A surface Mo atom (bonded to 10 Mo, and to Cl and Si of the adsorbate; 0.1 Å above the adsorbate-free surface's top heavy atom; one of 2 alike) beside intact adsorbed SiCl2 on bare Mo(110) (coverage 0.89 per nm²) was studied in r2SCAN+rVV10 (remark: at best metastable, as a reacted form is lower), where its shortest Mo–Mo bond length equals 2.68 Å, its max. Mo-Mo bond distance equals 3.18 Å, its Mo(surface)-Cl(adsorbate) bond distance equals 2.63 Å and its Mo(surface)-Si(adsorbate) bond distance equals 2.64 Å.